{"formula": "Si: silicon with 1 B, 1 O and 1 H added, and 2 Si removed, structure 7891ae", "xc": "PBEsol", "energy change from the start [eV]": -0.20}